First-principles data

crystal	space group	method	result
Hg2GaAl	#12	HSE03	density of states within about 0.2 eV of the Fermi level 0.354 states/eV per atom; shear modulus (Hill average) 12.95 GPa; Young's modulus (Hill average) 35.64 GPa; Poisson's ratio (Hill average) 0.376; longitudinal speed of sound in a polycrystal 2.568 km/s; transverse speed of sound in a polycrystal 1.147 km/s
TaPt	Cmcm	optB86b-vdW	density of states within about 0.2 eV of the Fermi level 0.851 states/eV per atom; mean Fermi velocity 3.453 10⁵ m/s